With a learned potential, on slabs that it relaxed and DFT didn't, we obtain for La3 N6 Nd1 O5 Si4 [P213] a mean surface energy of the equilibrium shape, from slabs that a learned potential relaxed and DFT didn't of 1.76 J/m², a share of the equilibrium shape on its main form of face, from slabs that a learned potential relaxed and DFT didn't of 57 %, a flatness of the equilibrium shape, from slabs that a learned potential relaxed and DFT didn't of 1, an elongation of the equilibrium shape, from slabs that a learned potential relaxed and DFT didn't of 1 and a sphericity of the equilibrium shape, from slabs that a learned potential relaxed and DFT didn't of 0.96.
With a learned potential, on slabs that it relaxed and DFT didn't, we obtain for Al2 S4 Sn1 [P43212] a mean surface energy of the equilibrium shape, from slabs that a learned potential relaxed and DFT didn't of 0.37 J/m², a share of the equilibrium shape on its main form of face, from slabs that a learned potential relaxed and DFT didn't of 36 %, a flatness of the equilibrium shape, from slabs that a learned potential relaxed and DFT didn't of 1, an elongation of the equilibrium shape, from slabs that a learned potential relaxed and DFT didn't of 3.1 and a sphericity of the equilibrium shape, from slabs that a learned potential relaxed and DFT didn't of 0.82.
With a learned potential, on slabs that it relaxed and DFT didn't, we obtain for Cu3O4 [P4/mnc] a mean surface energy of the equilibrium shape, from slabs that a learned potential relaxed and DFT didn't of 0.94 J/m², a share of the equilibrium shape on its main form of face, from slabs that a learned potential relaxed and DFT didn't of 52 %, a flatness of the equilibrium shape, from slabs that a learned potential relaxed and DFT didn't of 1, an elongation of the equilibrium shape, from slabs that a learned potential relaxed and DFT didn't of 1.25 and a sphericity of the equilibrium shape, from slabs that a learned potential relaxed and DFT didn't of 0.91.
With a learned potential, on slabs that it relaxed and DFT didn't, we obtain for Se5 Sr1 Zn4 [P213] (face: (2 1 1)) a mean surface energy of the equilibrium shape, from slabs that a learned potential relaxed and DFT didn't of 0.55 J/m², a share of the equilibrium shape on its main form of face, from slabs that a learned potential relaxed and DFT didn't of 70 %, a flatness of the equilibrium shape, from slabs that a learned potential relaxed and DFT didn't of 1, an elongation of the equilibrium shape, from slabs that a learned potential relaxed and DFT didn't of 1, a sphericity of the equilibrium shape, from slabs that a learned potential relaxed and DFT didn't of 0.94 and a share of the equilibrium shape on {211}, from slabs that a learned potential relaxed and DFT didn't of 0.00 %.
With a learned potential, on slabs that it relaxed and DFT didn't, we obtain for B2 ScPt [Pm-3m] a mean surface energy of the equilibrium shape, from slabs that a learned potential relaxed and DFT didn't of 1.69 J/m², a share of the equilibrium shape on its main form of face, from slabs that a learned potential relaxed and DFT didn't of 75 %, a flatness of the equilibrium shape, from slabs that a learned potential relaxed and DFT didn't of 1, an elongation of the equilibrium shape, from slabs that a learned potential relaxed and DFT didn't of 1 and a sphericity of the equilibrium shape, from slabs that a learned potential relaxed and DFT didn't of 0.94.
Calculations on molybdenum with a learned potential, on slabs that it relaxed and DFT didn't yield a mean surface energy of the equilibrium shape, from slabs that a learned potential relaxed and DFT didn't of 3.57 J/m², a share of the equilibrium shape on its main form of face, from slabs that a learned potential relaxed and DFT didn't of 45 %, a flatness of the equilibrium shape, from slabs that a learned potential relaxed and DFT didn't of 1, an elongation of the equilibrium shape, from slabs that a learned potential relaxed and DFT didn't of 1 and a sphericity of the equilibrium shape, from slabs that a learned potential relaxed and DFT didn't of 0.97.
Calculations on orthorhombic yttrium orthoferrite with a learned potential, on slabs that it relaxed and DFT didn't yield a mean surface energy of the equilibrium shape, from slabs that a learned potential relaxed and DFT didn't of 1.58 J/m², a share of the equilibrium shape on its main form of face, from slabs that a learned potential relaxed and DFT didn't of 58 %, a flatness of the equilibrium shape, from slabs that a learned potential relaxed and DFT didn't of 1.01, an elongation of the equilibrium shape, from slabs that a learned potential relaxed and DFT didn't of 1.04 and a sphericity of the equilibrium shape, from slabs that a learned potential relaxed and DFT didn't of 0.93.
Calculations on B1 Fe4 Sb2 [I4/mcm] with a learned potential, on slabs that it relaxed and DFT didn't yield a mean surface energy of the equilibrium shape, from slabs that a learned potential relaxed and DFT didn't of 0.96 J/m², a share of the equilibrium shape on its main form of face, from slabs that a learned potential relaxed and DFT didn't of 69 %, a flatness of the equilibrium shape, from slabs that a learned potential relaxed and DFT didn't of 1, an elongation of the equilibrium shape, from slabs that a learned potential relaxed and DFT didn't of 1.71 and a sphericity of the equilibrium shape, from slabs that a learned potential relaxed and DFT didn't of 0.84.
Calculations on CaCu3O4 [Pm-3n] with a learned potential, on slabs that it relaxed and DFT didn't yield a mean surface energy of the equilibrium shape, from slabs that a learned potential relaxed and DFT didn't of 1.38 J/m², a share of the equilibrium shape on its main form of face, from slabs that a learned potential relaxed and DFT didn't of 95 %, a flatness of the equilibrium shape, from slabs that a learned potential relaxed and DFT didn't of 1, an elongation of the equilibrium shape, from slabs that a learned potential relaxed and DFT didn't of 1 and a sphericity of the equilibrium shape, from slabs that a learned potential relaxed and DFT didn't of 0.95.
Calculations on KPt2In2 [I4/mmm] (face: (0 0 1)) with a learned potential, on slabs that it relaxed and DFT didn't yield a mean surface energy of the equilibrium shape, from slabs that a learned potential relaxed and DFT didn't of 0.88 J/m², a share of the equilibrium shape on its main form of face, from slabs that a learned potential relaxed and DFT didn't of 31 %, a flatness of the equilibrium shape, from slabs that a learned potential relaxed and DFT didn't of 1.06, an elongation of the equilibrium shape, from slabs that a learned potential relaxed and DFT didn't of 1, a sphericity of the equilibrium shape, from slabs that a learned potential relaxed and DFT didn't of 0.96 and a share of the equilibrium shape on {001}, from slabs that a learned potential relaxed and DFT didn't of 5 %.
With a learned potential, on slabs that it relaxed and DFT didn't, we obtain for příbramite (copper antimony diselenide) a mean surface energy of the equilibrium shape, from slabs that a learned potential relaxed and DFT didn't of 0.43 J/m², a share of the equilibrium shape on its main form of face, from slabs that a learned potential relaxed and DFT didn't of 30 %, a flatness of the equilibrium shape, from slabs that a learned potential relaxed and DFT didn't of 1.18, an elongation of the equilibrium shape, from slabs that a learned potential relaxed and DFT didn't of 1.15 and a sphericity of the equilibrium shape, from slabs that a learned potential relaxed and DFT didn't of 0.92.
Calculations on Ba1 C3 La2 Si6 W6 [P4/mmm] with a learned potential, on slabs that it relaxed and DFT didn't yield a mean surface energy of the equilibrium shape, from slabs that a learned potential relaxed and DFT didn't of 1.73 J/m², a share of the equilibrium shape on its main form of face, from slabs that a learned potential relaxed and DFT didn't of 35 %, a flatness of the equilibrium shape, from slabs that a learned potential relaxed and DFT didn't of 1.56, an elongation of the equilibrium shape, from slabs that a learned potential relaxed and DFT didn't of 1 and a sphericity of the equilibrium shape, from slabs that a learned potential relaxed and DFT didn't of 0.91.